Compound, Symmetry, Case, Theory, Remark, Result
tetragonal Ba2Ca2PBiO, "I4mm, #107", "neutral Ca_i defect, 35-site supercell", AM05, doubtful, M_tot per cell 0.000 Bohr magnetons
tetragonal PtSr2H4, "I4/mmm, #139", "Co_Pt defect, 1/5 substitution", PBEsol, -, M_tot per cell 1 Bohr magnetons
CuBC4N4, P-43m, "Hg substituting for Cu, 1 in 4", PBEsol+SOC, -, M_tot per cell 1 Bohr magnetons; maximum spin magnetic moment on a single atom 0.451 Bohr magnetons; maximum absolute m_orb over all atomic sites 0.000 Bohr magnetons
orthorhombic ordered MoS1.5Te0.5, "Pmc21, #26", "neutral Mo_Te defect, 24-site supercell", r2SCAN+rVV10, -, M_tot per cell 2 Bohr magnetons; maximum spin magnetic moment on a single atom 1.989 Bohr magnetons
gamma-gallium(II) selenide, -, "In_Se defect (site 2 of 2), 1/14 substitution", rVV10, doubtful, M_tot per cell 0.396 Bohr magnetons; maximum spin magnetic moment on a single atom 0.037 Bohr magnetons
delafossite YCuO2, R-3m, "Ge substituting for Cu, 1 in 7", PBEsol, -, M_tot per cell 1 Bohr magnetons
orthorhombic perovskite cadmium metastannate, -, "vanadium on the Sn site, 1/8 substitution", vdW-DF-cx, -, M_tot per cell 0.926 Bohr magnetons; maximum spin magnetic moment on a single atom 0.875 Bohr magnetons
tetragonal tantalum dioxide, "I41/a, #88", "vanadium on the Ta site, 1/8 substitution", vdW-DF-cx, "doubtful: the moment doesn't fit the electron count, so bands are partly filled on this k-mesh", M_tot per cell 3.006 Bohr magnetons; maximum spin magnetic moment on a single atom 2.303 Bohr magnetons
Al3N2P, Cm, "neutral P vacancy (site 1 of 2), 36-atom cell", PBEsol+D3, -, M_tot per cell 0.974 Bohr magnetons; maximum spin magnetic moment on a single atom 0.254 Bohr magnetons
tetragonal ordered Hf0.25Zr0.75O2, "I-42m, #121", "neutral Vac_Hf defect, 48-site supercell", r²SCAN, -, M_tot per cell 4.001 Bohr magnetons; maximum spin magnetic moment on a single atom 0.676 Bohr magnetons
CuSiO3, Pmma, "Ti substituting for Si, 25% Ti", PBEsol+SOC, not the ground state, M_tot per cell 3.994 Bohr magnetons; maximum spin magnetic moment on a single atom 0.621 Bohr magnetons; maximum absolute m_orb over all atomic sites 0.066 Bohr magnetons
tetragonal AuKSe2, "P4/mbm, #127", "neutral Vac_Au defect, 32-site supercell", r²SCAN, doubtful, M_tot per cell 0.326 Bohr magnetons; maximum spin magnetic moment on a single atom 0.030 Bohr magnetons
In4GaAlN6, R3, "C substituting for N (next to 4 In), 1 in 12", vdW-DF-cx, doubtful, M_tot per cell 0.125 Bohr magnetons; maximum spin magnetic moment on a single atom 0.045 Bohr magnetons
orthorhombic barium disilicide, "Pnma, #62", "Ti_Si defect (site 2 of 3), 1/16 substitution", PBEsol+SOC, -, M_tot per cell 1.982 Bohr magnetons; maximum spin magnetic moment on a single atom 1.030 Bohr magnetons; maximum absolute m_orb over all atomic sites 0.035 Bohr magnetons
cubic CuNiCoSi, "F-43m, #216", "Ir_Co defect, 1/8 substitution", HSE06, doubtful, M_tot per cell 11.28 Bohr magnetons; maximum spin magnetic moment on a single atom 1.742 Bohr magnetons
monoclinic HgCd2Mg3S6, "Cm, #8", "neutral Vac_Cd defect (site 2 of 2), 36-site supercell", revTPSS, -, M_tot per cell 2 Bohr magnetons; maximum spin magnetic moment on a single atom 0.227 Bohr magnetons
monoclinic strontium tungstate, "C2/c, #15", "Zr_Sr defect, 1/4 substitution", PBEsol, "doubtful: the moment doesn't fit the electron count, so bands are partly filled on this k-mesh", M_tot per cell 0.914 Bohr magnetons; maximum spin magnetic moment on a single atom 0.566 Bohr magnetons
tetragonal strontium orthostannate, "P42/ncm, #138", "Na_Sn defect, 1/4 substitution", PBEsol+SOC, -, M_tot per cell 3.004 Bohr magnetons; maximum spin magnetic moment on a single atom 0.516 Bohr magnetons; maximum absolute m_orb over all atomic sites 0.007 Bohr magnetons
orthorhombic TaK7As4, "Pmn21, #31", "neutral Vac_As defect (6-fold site), 24-site supercell", r²SCAN, -, M_tot per cell 1 Bohr magnetons; maximum spin magnetic moment on a single atom 0.192 Bohr magnetons
InSb2S4F, -, "Ge_Sb defect (5-fold site) in a sheet, 1/8 substitution", EV93, -, M_tot per cell 1 Bohr magnetons; maximum spin magnetic moment on a single atom 0.288 Bohr magnetons
MnCoO4, C2/m, "Tc substituting for Mn, 1 in 6", r²SCAN, -, M_tot per cell 18 Bohr magnetons; maximum spin magnetic moment on a single atom 2.662 Bohr magnetons
rhombohedral CrNaSe2, "R3m, #160", "Cl_Se defect (site 2 of 2), 1/14 substitution", r²SCAN, -, M_tot per cell 22 Bohr magnetons; maximum spin magnetic moment on a single atom 3.288 Bohr magnetons
high-pressure δ-vanadium(V) oxide, -, "Pt_V defect, 25% Pt doping", HLE16, -, M_tot per cell 1 Bohr magnetons; maximum spin magnetic moment on a single atom 0.623 Bohr magnetons
delafossite cuprous aluminate, "R-3m, #166", "Hg_Al defect, 1/7 substitution", r2SCAN+D3(BJ)-ATM, -, M_tot per cell 1 Bohr magnetons; maximum spin magnetic moment on a single atom 0.132 Bohr magnetons
stannite copper cadmium germanium selenide, -, "As_Ge defect, 1/5 substitution", PBEsol, "doubtful: the moment doesn't fit the electron count, so bands are partly filled on this k-mesh", M_tot per cell 0.888 Bohr magnetons; maximum spin magnetic moment on a single atom 0.077 Bohr magnetons
wurtzite CdSe, P63mc, "Si substituting for Se, 1 in 18", PBEsol, -, M_tot per cell 2 Bohr magnetons; maximum spin magnetic moment on a single atom 0.513 Bohr magnetons
orthorhombic NbK7As4, "Pmn21, #31", "neutral Vac_K defect (9-fold site), 24-site supercell", r²SCAN, -, M_tot per cell 1 Bohr magnetons; maximum spin magnetic moment on a single atom 0.187 Bohr magnetons
monoclinic lanthanum oxyorthosilicate, -, "Bi_Si defect, 1/4 substitution", Hartree-Fock, -, M_tot per cell 1 Bohr magnetons; maximum spin magnetic moment on a single atom 0.666 Bohr magnetons
monoclinic ordered CuBS1.5Se0.5, "C2, #5", "Pd_Cu defect, 1/8 substitution", r2SCAN+D3(BJ)-ATM, -, M_tot per cell 1 Bohr magnetons; maximum spin magnetic moment on a single atom 0.411 Bohr magnetons
titania(B), "C2/m, #12", "Bi_Ti defect (5-fold site), 1/12 substitution", r2SCAN+rVV10, -, M_tot per cell 1 Bohr magnetons; maximum spin magnetic moment on a single atom 0.139 Bohr magnetons
chalcopyrite ZnGeP2, I-42d, "Ir substituting for Zn, 1 in 8", DD-RSH-CAM, doubtful, M_tot per cell 0.992 Bohr magnetons
plattnerite (lead(IV) oxide), -, "Sc_Pb defect, 1/8 substitution", rSCAN, doubtful, M_tot per cell 0.000 Bohr magnetons; maximum spin magnetic moment on a single atom 0.000 Bohr magnetons